Calculated properties

formula, symmetry, system, experimental value, functional, formation energy per atom [eV atom⁻¹]
Hf3PtN, Cmcm, -, -, r²SCAN, -1.4
orthorhombic MgPd₂Sn₂, Pmmn, -, -, r²SCAN, -0.6
cubic Y₂₆S₂₇, Fm3̄m, nonmagnetic calculation, -, r2SCAN+rVV10, -2.3
orthorhombic Cu₂GeSe₃, -, -, "formation enthalpy = -173.9 kJ/mol (298 K, EMF)", r²SCAN, -0.3
orthorhombic CdVO₃Cl, Pnma, -, -, HSE, -1.9
orthorhombic Sr₂Pd, Pnma, -, -, r²SCAN, -0.4
orthorhombic LaGe, Pnma, -, -, r²SCAN, -0.9
paulmooreite (Pb₂As₂O₅), -, -, -, r²SCAN, -1.4